DFT results

Mo2Co (No. 140) was studied in r²SCAN, where its ρ_calc equals 10.04 g/cc, its mean nearest-neighbour distance equals 2.478 Å, its length of lattice vector a equals 5.904 Å, its cell length c equals 4.759 Å and its average Mo-site bond length (15 nearest neighbors) equals 2.871 Å. Within HSE, CaInGeH (No. 156) is found to have a ρ_calc of 4.639 g/cc, a mean nearest-neighbour distance of 2.249 Å, a length of lattice vector a of 4.344 Å, a cell length c of 5.007 Å and an average Ca-site bond length (3 nearest neighbors) of 2.547 Å. In4AlPN4 (No. 44) was studied in r²SCAN, where its ρ_calc equals 5.875 g/cc, its mean nearest-neighbour distance equals 2.102 Å, its length of lattice vector a equals 3.600 Å, its length of lattice vector b equals 17.54 Å, its cell length c equals 5.134 Å and its average distance from P to its 4 nearest neighbors equals 2.395 Å. CsKGeCl6 (No. 216) was studied in r²SCAN, where its ρ_calc equals 2.958 g/cc, its mean nearest-neighbour distance equals 2.593 Å, its length of lattice vector a equals 10.09 Å, its average distance from K to its 12 nearest neighbors equals 3.573 Å and its average distance from Cs to its 12 nearest neighbors equals 3.573 Å.